Computed values

Q: What does rev-vdW-DF2 give for monoclinic AlSbSe (#8)?
A: The hole eff. mass (directional harmonic avg.) is 0.395 m0.

Task: estimate the DFT (r2SCAN) result for Cu2HgSiS4 (I-42m) (at 8 GPa).
Answer: hole eff. mass (directional harmonic avg.) 0.505 m0

Task: estimate the DFT (r2SCAN) result for monoclinic SSeTe2Zn4 (#8) (+0.8% uniaxial strain along [001]).
Answer: hole eff. mass (directional harmonic avg.) 0.323 m0, strain energy 0.318 meV per atom and uniaxial normal stress (compression negative) 0.591 GPa

Task: estimate the r2SCAN+D4 result for triclinic C4H8N10S8 (#2) (remark: doubtful).
Answer: hole eff. mass (directional harmonic avg.) 2.380 m0